## an isolated pair of neutral Zr and Os atoms, lowest electronic state found, head-on collision, by centre-of-mass energy
scalar-relativistic PBE0 results
remark: not checked against measurements; lacks spin-orbit coupling, which matters here
closest-approach distance at 1 eV: 1.638 Å
closest-approach distance at 3 eV: 1.599 Å
closest-approach distance at 10 eV: 1.506 Å
closest-approach distance at 30 eV: 1.362 Å
closest-approach distance at 100 eV: 1.153 Å

## gaseous CuCl(OH), name: chloro(hydroxo)copper
r2SCAN-D4//ωB97X-D3(BJ) results
remark: not checked against measurements; a ground state's spin is unsure
adiabatic ionization energy (AIE): 10.38 eV

## unsupported (001) thin film of I41/amd anatase TiO2 with a thickness of 2 metal-atom layers, bare
LDA on r2SCAN+rVV10 geometries results
remark: not checked against measurements
surface energy σ (mean of both faces): 1.31 J m-2
vacuum-level difference ΔE_vac between the two sides (absolute value): 0.00 eV

## isolated neutral Hf–Bi atom pair, lowest electronic state found, relative to the separate atoms
scalar-relativistic Hartree-Fock results
remark: not checked against measurements; lacks spin-orbit coupling, which matters here
interaction potential at an internuclear distance of 2 Å: 6.963 eV
interaction potential at an internuclear distance of 2.2 Å: 2.717 eV
interaction potential at an internuclear distance of 2.4 Å: 1.002 eV

## dissociative electron attachment to gas-phase GaH3(NH3) yielding H⁻ and GaH2(NH3)
PBE0-D3(BJ)//ωB97X-D3(BJ) results
remark: not checked against measurements
Eth (thermochemical, 0 K): 2.82 eV

## gas-phase ion-pair formation e⁻ + Si(allyl)Cl3 → Si(allyl)Cl2⁺ + Cl⁻ + e⁻
CCSD(T)//ωB97X-D3(BJ) results
remark: not checked against measurements
Eth (thermochemical, 0 K): 8.27 eV

## amorphous In-Zn mixed oxide with a molar In-to-Zn ratio of 5:1, In atom (bonded to 6 O; to 5 O without the defect; 3.30 Å from the defect) at an O vacancy holding one H (charge +1; as H on metal; the missing O was bonded to 3 In and 1 Zn; nearest metals In at 2.0 Å, Zn at 2.5 Å, In at 2.6 Å, In at 2.8 Å and In at 3.0 Å)
r2SCAN meta-GGA results
remark: such values missed their lab check, which had only other elements; a learned potential made the glass; the sign means little, as η is near 1
¹¹⁵In quadrupolar coupling constant C_Q: 230 MHz
quadrupolar asymmetry: 0.94

## hydrogenated silicon nitride glass (SiN:H, H atomic fraction 20%) represented by Si44N62H26, reaction Si-H + HF → Si-F + H2 of one molecule with one Si-H bond, mean over 3 typical bonds
r2SCAN on r2SCAN+rVV10 geometries results
remark: the same calculation in r2SCAN+rVV10 missed its lab check on reaction energies; the glass is a bond-switching model
reaction energy (relative to the gas-phase molecule and pristine glass, by-product in the gas phase, negative if exothermic): -1.45 eV